Calculated properties

We ran ωB97M-V//ωB97X-D3(BJ) on the gas-phase dissociative electron attachment e⁻ + GaF3(PMe3) → GaF3⁻ + PMe3 (remark: not checked against measurements) and found that its thermochemical threshold energy at 0 K is -0.21 eV.
When the gas-phase electron-impact dissociative ionization e + BF3(NH3) → BF2(NH3)⁺ + F + 2e is calculated with PBE0-D3(BJ)//ωB97X-D3(BJ) (remark: not checked against measurements; a structure keeps a stray imaginary mode), the thermochemical threshold energy at 0 K is 12.58 eV.
When the gas-phase DEA pathway of B(SH)3 with B(SH)2⁻ as the ionic fragment and SH as the neutral fragment is calculated with ωB97M-V//ωB97X-D3(BJ) (remark: not checked against measurements), the thermochemical threshold energy at 0 K is 3.20 eV.
We ran r2SCAN-D4//ωB97X-D3(BJ) on the gas-phase dissociative ionization e⁻ + SiMe3(dmp) → SiMe3⁺ + dmp + 2 e⁻ (dmp: 3-dimethylaminopropyl) (remark: not checked against measurements) and found that its thermochemical threshold energy at 0 K is 9.76 eV.
We ran B2GP-PLYP-D3(BJ)//ωB97X-D3(BJ) on the gas-phase dissociative electron attachment e⁻ + AsH2(OiPr) → AsH(OiPr) + H⁻ (remark: not checked against measurements) and found that its thermochemical threshold energy at 0 K is 2.33 eV.
We ran B2GP-PLYP-D3(BJ)//ωB97X-D3(BJ) on the gas-phase dissociative ionization e⁻ + W(CO)4(NCMe) → W(CO)3(NCMe) + CO⁺ + 2 e⁻ (NCMe: acetonitrile) (remark: not checked against measurements) and found that its thermochemical threshold energy at 0 K is 15.95 eV.
When the gas-phase dissociative electron attachment e⁻ + c-C5H10 → C5H9 (SMILES [CH]1CCCC1) + H⁻ (parent molecule: cyclopentane) is calculated with ωB97M-V//ωB97X-D3(BJ) (remark: not checked against measurements), the thermochemical threshold energy at 0 K is 3.29 eV.
We ran r2SCAN-D4//ωB97X-D3(BJ) on the gas-phase electron-impact dissociative ionization e + WHF4 → WF4⁺ + H + 2e (remark: not checked against measurements) and found that its thermochemical threshold energy at 0 K is 11.12 eV.
When the gas-phase dissociative electron attachment e⁻ + InF3(SMe2) → InF3⁻ + Me2S is calculated with ωB97M-V//ωB97X-D3(BJ) (remark: not checked against measurements), the thermochemical threshold energy at 0 K is -1.18 eV.
We ran r2SCAN-D4//ωB97X-D3(BJ) on the electron-attachment-induced cleavage of vapor-phase SiFCl3 into neutral SiFCl2 and the atomic chlorine anion (remark: not checked against measurements) and found that its thermochemical threshold energy at 0 K is 1.11 eV.
When the gas-phase electron-impact dissociative ionization e + Bi(SH)3 → Bi(SH)2⁺ + SH + 2e is calculated with B2GP-PLYP-D3(BJ)//ωB97X-D3(BJ) (remark: not checked against measurements), the thermochemical threshold energy at 0 K is 9.54 eV.
We ran B2GP-PLYP-D3(BJ)//ωB97X-D3(BJ) on the gas-phase dissociative electron attachment e⁻ + GeMeEt → GeEt + CH3⁻ (remark: not checked against measurements) and found that its thermochemical threshold energy at 0 K is 2.74 eV.